First-principles data

When rhombohedral AuPd$_3$Te$_6$ [R3] is calculated with r²SCAN+rVV10, the volume is 25 Å³/atom.
We ran r²SCAN+U on monoclinic Cu(VO)$_2$(PO$_4$)$_2$ [P2$_1$/c] and found that its distance to the next valence band of its spin is 0.00 eV.
We ran r2SCAN meta-GGA on tetragonal Sr$_2$Pt$_4$BiAs$_3$ [P-4m2] and found that its calculated band gap with spin-orbit coupling is 0.00 eV.
We ran r²SCAN + SOC on Tl3PbIn3Br8 [R-3m] and found that its valence spin splitting is 0.00 meV, its valence spin splitting coefficient α is 0.00 eV Å, its conduction spin splitting is 0.00 meV and its conduction spin splitting coefficient α is 0.00 eV Å.